Crystal & Case & Method & ΔV_rel (q = -1, E_F = E_V) [Å^3] & V_rel (q = -1, E_F = CBM) [Å^3] & Lowest (most negative or least positive) strain derivative of the formation energy among defect orientations, (001) biaxial tension, charge state -1, Fermi level at the valence band maximum [meV/%] & Maximum dE_f/dε over defect orientations for biaxial tensile strain in the (001) plane, q = -1, E_F at the VBM [meV/%] & Minimum ∂E_form/∂ε over orientations, uniaxial tension along [110] with lateral relaxation, charge state -1, Fermi level at E_v [meV/%] & Strain coefficient of the formation energy (tension positive) for uniaxial loading along [110] with free lateral relaxation, most positive over orientations, charge -1, Fermi level at E_V [meV/%] \\
\hline
zincblende GaAs & tellurium-gallium pair (Te_As–Ga_As), minimum-energy configuration at every charge state & DD-r2SCAN & 17.6 & -0.7 & -96 & -91 & -47 & -43 \\